DFT results

Q: What does r²SCAN give for Ti6Ga2C (P4/mmm, #123)?
A: The shear modulus is 81 GPa and the Young's modulus is 204 GPa.

Task: estimate the r2SCAN+rVV10 result for Ta2Ni3S8 (Pbam, #55).
Answer: shear modulus 34 GPa and Young's modulus 80 GPa

Task: estimate the r²SCAN result for Cu8Ga7OsO16 (P1, #1).
Answer: shear modulus 36 GPa and Young's modulus 98 GPa

Task: estimate the r2SCAN+rVV10 result for RbBi4Se7 (C2/m, #12).
Answer: shear modulus 15 GPa and Young's modulus 37 GPa

Q: What does GGA-PBEsol give for Hf3Co (Cmcm, #63)?
A: The shear modulus is 40 GPa and the Young's modulus is 108 GPa.

Q: What does r²SCAN give for HfTi5N6 (C2/m, #12)?
A: The shear modulus is 188 GPa and the Young's modulus is 462 GPa.

Task: estimate the r2SCAN+rVV10 result for CuPdAsSe2 (Cmc2_1, #36).
Answer: shear modulus 30 GPa and Young's modulus 81 GPa

Task: estimate the r²SCAN result for LaAuIn (P-62m).
Answer: shear modulus 35 GPa and Young's modulus 91 GPa